Simulation summary

Al2SeS [P-6m2], -3.6% biaxial strain in the (0001) plane, other dimensions held by PBE+D3(BJ) → strain energy 26.26 meV per atom, avg. in-plane stress (+ = tension) -5.440 GPa
trigonal GaAl2N3 [P3m1, trigonal], +1.5% shear strain between [11-20] and [1-100] by PBEsol → strain energy 1.020 meV per atom, τ_shear 2.019 GPa
trigonal ordered AlP0.5As0.5 [P3m1, trigonal], +3.6% biaxial strain in the (0001) plane, other dimensions held by PBE → strain energy 30.51 meV per atom, avg. in-plane stress (+ = tension) 5.715 GPa
monoclinic NbSb2 (niobium diantimonide) [C2/m, monoclinic], -0.8% biaxial strain in the (010) plane by MACE-MPA-0 (machine-learned potential) → strain energy 1.754 meV per atom, avg. in-plane stress (+ = tension) -1.567 GPa